Simulation summary

With r2SCAN meta-GGA, we obtain for the (101) surface of D023 MnPd3 (I4/mmm) (ending in half a plane of Pd over Mn, Pd and Pd) a mean in-plane tensile surface stress of 1.5 N/m.
Calculations on the (110) surface of L12 Mg3In (Pm-3m) (ending in half a plane of MgIn over 2 Mg) with r2SCAN meta-GGA yield a mean in-plane tensile surface stress of 0.7 N/m.
Calculations on the (100) face of Ca19In8N7 (Fm-3m, cubic) (In4N termination above 5 Ca) with r2SCAN meta-GGA yield a mean in-plane tensile surface stress of 0.9 N/m.
With r2SCAN meta-GGA, we obtain for the (100) face of SrPd2Al5 (Immm, orthorhombic) (SrPd2Al5 termination above SrPd2Al5) a mean in-plane tensile surface stress of 1.1 N/m.
With r2SCAN meta-GGA, we obtain for the (001) surface of LaPd2SbP (P4/nmm) (ending in half a plane of Pd over Sb) a mean in-plane tensile surface stress of 0.7 N/m.
With r2SCAN meta-GGA, we obtain for the (010) surface of ScGa2 (Cmmm) (ending in Ga over Sc) a mean in-plane tensile surface stress of 2.5 N/m.
With r2SCAN meta-GGA, we obtain for the (131) face of Sr3Ir2C (C2/c, monoclinic) (Sr3Ir2C termination above Sr3Ir2C) a mean in-plane tensile surface stress of 1.2 N/m.
With r2SCAN meta-GGA, we obtain for the (0001) surface of EuCuP (P63/mmc) (ending in half a plane of Eu over CuP) a mean in-plane tensile surface stress of 0.1 N/m.
With r2SCAN+rVV10, we obtain for the (001) face of BiScS3 (P21/m, monoclinic) (S termination above Bi) a mean in-plane tensile surface stress of 0.5 N/m.
Calculations on the (001) face of chalcopyrite ZnGeAs2 (I-42d, tetragonal) (half a plane of As termination above ZnGe) with r2SCAN meta-GGA yield a mean in-plane tensile surface stress of 0.9 N/m.
Calculations on the (100) face of CaGaN (P4/nmm, tetragonal) (half a plane of CaGaN termination above CaGaN) with r2SCAN meta-GGA yield a mean in-plane tensile surface stress of 0.2 N/m.
Calculations on the (11-20) face of Cu6Ge (R-3m, rhombohedral) (Cu6Ge termination above Cu6Ge) with r2SCAN meta-GGA yield a mean in-plane tensile surface stress of 2.4 N/m.
With r2SCAN meta-GGA, we obtain for the (010) face of Mo2N (Pmmn, orthorhombic) (Mo2N termination above Mo2N) a mean in-plane tensile surface stress of 4.4 N/m.
Calculations on the (001) face of UAsP (P4/nmm, tetragonal) (P termination above U) with r2SCAN meta-GGA yield a mean in-plane tensile surface stress of 2.5 N/m.
With r2SCAN meta-GGA, we obtain for the (100) face of YCoGe (Pnma, orthorhombic) (Y termination above Co) a mean in-plane tensile surface stress of 1.6 N/m.
With r2SCAN meta-GGA, we obtain for the (0001) face of η-MgZn2 (half a plane of Zn termination above Mg) a mean in-plane tensile surface stress of 1.4 N/m.
With r2SCAN meta-GGA, we obtain for the (0001) face of V5Ge3 (P63/mcm, hexagonal) (half a plane of V termination above V3Ge3) a mean in-plane tensile surface stress of 2.5 N/m.
Calculations on the (100) face of KAlTe2 (I4/mcm, tetragonal) (Te termination above KAl) with r2SCAN+rVV10 yield a mean in-plane tensile surface stress of 0.3 N/m.
With r2SCAN meta-GGA, we obtain for the (110) face of VWO4 (Cmmm, orthorhombic) (half a plane of V termination above O) a mean in-plane tensile surface stress of -2.6 N/m.
Calculations on the (112) face of BaLa2FeS5 (I4/mcm, tetragonal) (half a plane of Fe2S2 termination above S) with r2SCAN meta-GGA yield a mean in-plane tensile surface stress of 0.2 N/m.
With r2SCAN meta-GGA, we obtain for the (010) face of Pb2Ti4O9F2 (C2/m, monoclinic) (Pb2Ti4O9F2 termination above Pb2Ti4O9F2) a mean in-plane tensile surface stress of 0.9 N/m.
Calculations on the (10-12) face of CaScIrO6 (P-31c, trigonal) (O termination above O, O and O) with r2SCAN meta-GGA yield a mean in-plane tensile surface stress of 0.1 N/m.
With r2SCAN meta-GGA, we obtain for the (100) surface of Y3C4 (P4/mnc) (ending in Y (out of Y3C3) over Y2C (out of Y3C3), YC2 (out of Y3C3), 2 C, Y2C3 (out of Y3C3) and Y3C4) a mean in-plane tensile surface stress of -0.3 N/m.
With r2SCAN meta-GGA, we obtain for the (010) surface of CaIrZn2 (Cmcm) (ending in Ca over 2 Zn) a mean in-plane tensile surface stress of 0.3 N/m.
Calculations on the (103) face of BaMg2Si2 (I4/mmm, tetragonal) (Mg termination above Si) with r2SCAN meta-GGA yield a mean in-plane tensile surface stress of 1.0 N/m.
With r2SCAN meta-GGA, we obtain for the (001) face of TiIrP (Pnma, orthorhombic) (Ti termination above P) a mean in-plane tensile surface stress of 3.8 N/m.
Calculations on the (10-1) surface of Ti2NbC2 (C2/c) (ending in Ti2NbC2 over Ti2NbC2) with r2SCAN meta-GGA yield a mean in-plane tensile surface stress of 2.8 N/m.
Calculations on the (010) face of Sr2IrSi3 (Fmmm, orthorhombic) (half a plane of Sr termination above IrSi3) with r2SCAN meta-GGA yield a mean in-plane tensile surface stress of 0.2 N/m.
With r2SCAN+rVV10, we obtain for the (10-113) face of Bi10Te3 (R-3m, rhombohedral) (Bi10Te3 termination above Bi10Te3) a mean in-plane tensile surface stress of -0.1 N/m.
With r2SCAN meta-GGA, we obtain for the (110) face of CaC2 (I4/mmm, tetragonal) (CaC2 termination above CaC2) a mean in-plane tensile surface stress of 1.0 N/m.
Calculations on the (112) face of Ca3Pd7Si4 (C2/m, monoclinic) (PdSi2 termination above Pd) with r2SCAN meta-GGA yield a mean in-plane tensile surface stress of 1.2 N/m.
With r2SCAN meta-GGA, we obtain for the (131) face of Sc6SiTe5 (C2/m, monoclinic) (Sc termination above Sc4SiTe5) a mean in-plane tensile surface stress of 1.6 N/m.